| compound | symmetry | case | theory | remark | result |
|---|---|---|---|---|---|
| AgGa4AlS8 | P-42m | - | PBEsol | - | average volume per atom 21 A^3/atom |
| BaIr | R-3m | - | r2SCAN | doubtful: the run may have ended in a false, metastable or unconverged electronic or spin state | D(E) averaged from about 0.2 eV below to about 0.2 eV above EF 0.733 states/eV per atom; average band velocity magnitude at EF 3.320 10⁵ m/s; DOS spin polarization near EF -27.27 % |
| CsTlK2I4 | #10 | - | LDA | - | enthalpy of formation -1.5 eV/atom |
| LaScS2 | P4/mmm | - | r2SCAN+rVV10 | - | enthalpy of formation -2.2 eV/atom |
| yttrium oxide iodide (YOI) | #59 | - | HSE06+D3 | - | calculated direct gap Eg,dir 4.715 eV |
| KLaPo2 | #194 | - | r2SCAN | - | conduction-band effective mass 0.60 m_0 |
| Sc6Zn2CO | Fm-3m | - | HSEsol | - | Voigt–Reuss–Hill shear modulus 89.21 GPa; Hill Young's modulus EH 210.4 GPa; highest Γ-point phonon frequency of the simulation cell 584.8 cm⁻¹; Voigt-Reuss-Hill Poisson ratio ν_VRH 0.179; longitudinal wave velocity of the polycrystalline aggregate 7.364 km s⁻¹; polycrystalline shear wave velocity 4.604 km s⁻¹ |
| ordered Sn0.125Si0.375Ge0.5 | #156 | pressure: 1.5 GPa | GFN1-xTB (tight binding) | without LO-TO splitting | highest phonon wavenumber at q = 0 (without LO–TO splitting) 429 cm⁻¹ |
| rock-salt indium monophosphide | - | -2.25% strain along [111], no Poisson relaxation | r2SCAN | - | minimum optical phonon frequency ω_min at the Γ point (imaginary modes negative) 169.6 cm⁻¹ |
| ordered Mg0.2Zn0.8Se0.6Te0.4 | #160 | - | PET-MAD-S 1.6 (machine-learned potential) | without LO-TO splitting | highest phonon wavenumber at q = 0 (without LO–TO splitting) 315 cm⁻¹ |
| Ti4W | #87 | - | HSE06 | - | average volume per atom 17 A^3/atom |
| Zr2As2O | #12 | - | PBEsol | - | minimum optical phonon frequency ω_min at the Γ point (imaginary modes negative) 90.01 cm⁻¹ |